## thermal ALD of Ti5Si3 on Si/Ti-terminated Ti5Si3(0001) from Ti(CH3)2Cp2, then SiH3N(CH3)2, doses: 10 Pa for 2 s then 100 Pa for 10 s, with 5 s purges
a mean-field microkinetic model on RPBE//rev-vdW-DF2 (worse than guessing on published processes) results
remark: this model missed its lab check; the model has no sink for the precursor's carbon, so any that stays limits growth; no growth of Ti5Si3, with solid Si3N4 favoured; that may be false, as this functional puts deposition too far uphill
net Si GPC at 400 °C: 0.00 atoms/nm²
net Ti GPC at 400 °C: 0.00 atoms/nm²

## thermal ALD of TiSi2 on Si-terminated C49-TiSi2(021) (axes a < c < b) from TiCpCl3, then SiH3CH3, doses: 10 Pa for 2 s then 100 Pa for 10 s, with 5 s purges
a mean-field microkinetic model on RPBE//rev-vdW-DF2 (worse than guessing on published processes) results
remark: this model missed its lab check; the model has no sink for the precursor's carbon, so any that stays limits growth; no growth of TiSi2; that may be false, as this functional puts deposition too far uphill
net Si GPC at 100 °C: 0.00 atoms/nm²
net Ti GPC at 100 °C: 0.00 atoms/nm²
net Si GPC at 200 °C: 0.00 atoms/nm²
net Ti GPC at 200 °C: 0.00 atoms/nm²
net Si GPC at 300 °C: 0.0052 atoms/nm²
net Ti GPC at 300 °C: 0.00 atoms/nm²